Simulation summary

[RPBE on r2SCAN+rVV10 geometries] short-circuited TiN(111)/Pca2_1-Hf0.5Zr0.5O2(001)/TiN(111) heterostructure with each electrode terminated by its Ti plane, 8 cation planes thick, ordered alloy, rock-salt TiN strained to fit the film, abrupt single-domain model, polarization counted from cubic fluorite, with Hf in place of all the outermost cations at its top interface, polarized toward the top interface (remark: the same calculation in HSE06 missed its lab check): Φn (P pointing away from the interface) = 0.80 eV, Φn (P pointing toward the interface) = 0.89 eV, EF − EV at the interface that the polarisation points away from = 3.38 eV, hole SBH at the interface on the head side of the polarization vector = 3.29 eV
[optB88-vdW//rev-vdW-DF2] the reaction Rh(C2H4)2(acac)* → Rh(CH3C(O)CHC(CH2)O)(C2H4)2* + H* on Rh(111) precovered with 5.7 NH per nm², 1.57 nm² cell, acac: acetylacetonate (remark: the same calculation in rev-vdW-DF2 missed its lab check on clean surfaces' barriers; the barrier may be far too high, as the path may not begin at the reactant's lowest pose; any barrier to entering the layer is left out): transition-state energy relative to the gas-phase reactant = 0.05 eV
[transition-state theory on HSE06-D3(BJ)//r2SCAN+rVV10] clean GaAs(110), reaction N2H4 → NHNH2* + H* (dissociative adsorption), 1.35 nm² surface cell (remark: r2SCAN+rVV10 missed its lab check on barriers): common logarithm of the barrier-crossing frequency per free site, in s⁻¹, from the gas at 1 Torr and 400 °C = -2.3, log10 of the rate constant in s⁻¹ from the adsorbed state at 100 °C = -11.7, log10 of the rate constant in s⁻¹ from the adsorbed state at 200 °C = -6.7, log10 of the rate constant in s⁻¹ from the adsorbed state at 300 °C = -3.5, log10 of the rate constant in s⁻¹ from the adsorbed state at 400 °C = -1.2
[binary-encounter-Bethe (BEB) theory on G0W0 levels//ωB97X-D3(BJ)] gaseous InH2(AsH3), name: (arsine)dihydridoindium (remark: this method missed its lab check): peak electron-impact total ionization cross section (TICS) = 11.3 Å²
[HISS] missing O atom with H added, near the boundary of amorphous La2O3 on amorphous SiO2, 3.1 angstroms inside the La2O3 (amorphous) from interface 1 (remark: one site in one model; not checked against measurements): E_bind of H (isolated-atom reference, positive = stable against loss of the atom), same charge +1 with and without the atom = 3.50 eV, E_bind of H (isolated-atom reference, positive = stable against loss of the atom), same charge 0 with and without the atom = 3.50 eV, E_bind of H (isolated-atom reference, positive = stable against loss of the atom), same charge -1 with and without the atom = 3.52 eV, binding energy of H relative to a free H atom (positive if bound), Fermi level at the CBM of amorphous La2O3 = 3.52 eV
[HSE06 on HSE06+D3(BJ) geometries] non-crystalline HfO2 on top of a single WSe2 monolayer, Se atom (bonded to 3 W at 2.52 to 2.53 Å; 3.0 Å from the defect's centre; 1.5 Å into the monolayer WSe2 from the interface) at an O dangling bond (backed by one Hf) (charge -1; 1.0 Å into the amorphous HfO2 from the interface) in a stack (remark: one small model of the interface): ground-state IAO charge of Se = -0.06 e
[r2SCAN + T-matrix and Boltzmann transport] zincblende AlAs, F_i center, charge state -1, free-carrier scattering neglected, defect concentration 1 × 10²⁰ cm⁻³ (remark: this method missed its lab check on dopants that give free carriers; the defect's scattering is probably a little low): average phonon-defect scattering rate at 0.5 THz due to force-constant changes only = 0.016 ns⁻¹, average phonon-defect scattering rate at 1 THz due to force-constant changes only = 0.28 ns⁻¹, average phonon-defect scattering rate at 1.5 THz due to force-constant changes only = 1.8 ns⁻¹, average phonon-defect scattering rate at 2 THz due to force-constant changes only = 9.2 ns⁻¹, average phonon-defect scattering rate at 3 THz due to force-constant changes only = 57 ns⁻¹, average phonon-defect scattering rate at 4 THz due to force-constant changes only = 45 ns⁻¹
[hybrid DFT (HSE06)] alpha-Al2O3 (R-3c), Cr_Al center, charge +2, spin 1/2, about C1 symmetry, nucleus: Al with 6 O at 1.82 to 2.05 Å, 2.84 Å from the atom with the most spin: spin density integrated over the atom's Voronoi cell = 0.004 electrons, Ns↑ − Ns↓ in the atom's PAW sphere = 0.002 electrons, integrated p spin density inside the atomic PAW sphere = 0.002 electrons
[DD-PBE0 on HSE06 geometries] alpha-quartz SiO2, Ga_Si-Cu_i complex, charge -1, spin 1/2, about C1 symmetry, nucleus: O with 2 Si at 1.60 to 1.64 Å, 3.24 Å from the atom with the most spin (remark: this charge is never the stable one): isotropic hyperfine parameter a for ¹⁷O = -27.9 MHz, anisotropic ¹⁷O hyperfine coupling constant b (A∥ = a + 2b) = -5.41 MHz, eQV_zz/h at the ¹⁷O nucleus = -5.32 MHz, spin density integrated over the atom's Voronoi cell = 0.039 electrons
[r2SCAN molecular dynamics] fluorinated (-111) facet of m-HfO2 carrying 18.3 F per nm², one impact of a neutral 25 eV He atom, normal incidence, aimed 0.1 Å from the highest Hf atom, on a line passing 0.54 Å from an F 1.8 Å above the top and 0.10 Å from an Hf at the top, slab at 0 K, depths below the host's highest atom, negative above it (remark: one trajectory, not a mean): E_kin,slab(t = 0.4 fs) = 0.00 eV, E_kin,slab(t = 2.2 fs) = 0.00 eV, E_kin,slab(t = 4.1 fs) = 0.00 eV, E_kin,slab(t = 6.2 fs) = 0.46 eV, E_kin,slab(t = 7.2 fs) = 1.77 eV, E_kin,slab(t = 9.4 fs) = 5.54 eV
[DFT (r2SCAN)] substitutional N on an O site near the amorphous Al2O3/amorphous InGa3Zn2O8 interface, 2.5 angstroms inside the InGa3Zn2O8 (amorphous) from interface 1 (remark: one site in one model; a metastable level in HSE06; the glass itself may hold the carrier; includes a wider rearrangement of the stack; an unsure charge correction; the same calculation in HSE06 missed its lab check): +4/+3 trap level above the valence band edge of amorphous InGa3Zn2O8 = 1.14 eV, +3/+2 trap level above the valence band edge of amorphous InGa3Zn2O8 = 1.11 eV, +2/+1 trap level above the valence band edge of amorphous InGa3Zn2O8 = 1.59 eV
[RPBE on rescaled r2SCAN geometries] W (Pm-3n), vacancy-trapped helium, the lowest of the inequivalent W sites, He next to 14 W, including the vacancy's formation, He taken from He gas (remark: not checked against measurements): energy of solution ΔE_sol (ZPE not included) = 5.40 eV, heat of solution with the ZPE correction calculated in r2SCAN = 5.48 eV
[ωB97M-V/SMD//B3LYP-D4 with 12 explicit outer waters] [NiF4(H2O)2]⁻(aq), octahedral, S = 1/2: net IAO charge on the outer-sphere waters = -0.10 e
[RPBE//rev-vdW-DF2] SiH3SiH2 adsorbed on the Co/Si-terminated (100) surface of CoSi at an acetylacetonate precoverage of 2.6 nm⁻², 1.56 nm² cell, acac: acetylacetonate (remark: the same calculation in rev-vdW-DF2 missed its lab check on clean surfaces): formation energy relative to SiH4(g) and H2(g) = -0.08 eV
[r2SCAN with HSE06 band edges] cubic Sc2O3 (Ia-3), C_i center, best-case growth conditions for incorporation, μ_C = 0 eV with the elemental standard state as zero (remark: a lower state may be missing; not checked against measurements): defect formation energy of the -1 charge state for EF at the valence band edge = 9.06 eV, defect formation energy of the -2 charge state for EF at the valence band edge = 13.39 eV
[DFT (r2SCAN)] AuAl2 (Fm-3m), B migration by the interstitial mechanism, at rest B takes a site of Au and pushes that atom out (remark: not checked against measurements; the lowest interstitial has a host atom off its site, which may take a high barrier to reach; the barrier differs much at the rougher settings that chose the path): migration barrier for 3D diffusion without ZPE correction = 0.59 eV, migration energy for three-dimensional diffusion including zero-point energy = 0.57 eV